{"formula": "V₂Sn₃Se₁₀", "sg": "C2/m", "case": "freestanding sheet, 2 monolayers", "xc": "HSE06+D3(BJ)", "maximum local spin moment [μ_B]": 1.801}
{"formula": "ordered Hf₀.₇₅Zr₀.₂₅O₂", "sg": "I-42m", "case": "substitutional niobium on the hafnium site (site 2 of 2), substitution level 1/12", "xc": "DD-RSH-CAM", "remark": "doubtful: differences from other cells or methods may come from unequal k-meshes, smearings or other settings", "maximum local spin moment [μ_B]": 0.585}
{"formula": "MgMnAu₁₄", "sg": "P4/mmm", "xc": "HSEsol", "maximum local spin moment [μ_B]": 4.600}
{"formula": "elpasolite K₂NaCrF₆", "xc": "r2SCAN", "maximum local spin moment [μ_B]": 2.539}
{"formula": "CdCl2-type cobalt dichloride", "sg": "R-3m", "case": "freestanding sheet, 1L", "xc": "HSE06", "maximum local spin moment [μ_B]": 2.677}
{"formula": "KCr₃O₈", "sg": "P-1", "xc": "PBEsol", "remark": "doubtful: it relaxed to a cell whose proportions differ from the given one's by over 8%", "maximum local spin moment [μ_B]": 2.125}
{"formula": "(100)-oriented NpOS surface", "sg": "P4/nmm", "case": "5.6 Å slab", "xc": "PBEsol", "maximum local spin moment [μ_B]": 2.921}
{"formula": "Ca2CoWO6", "sg": "P21/c", "xc": "LDA+U", "maximum local spin moment [μ_B]": 2.702}
{"formula": "(110)-oriented fluorite neptunium(IV) oxide surface", "case": "7.5 Å slab", "xc": "HSE06", "maximum local spin moment [μ_B]": 3.012}
{"formula": "RbScS2O8", "sg": "P-3", "case": "neutral H interstitial, 36-atom cell", "xc": "HSE06", "remark": "doubtful: two programs disagree under PBEsol", "maximum local spin moment [μ_B]": 0.854}
{"formula": "RbAuHgS₂", "sg": "P-1", "case": "substitutional arsenic on the sulfur site, substitution level 1/12", "xc": "r2SCAN", "maximum local spin moment [μ_B]": 0.231}
{"formula": "chromium dibromide", "sg": "P4₂/mnm", "xc": "r2SCAN", "maximum local spin moment [μ_B]": 3.571}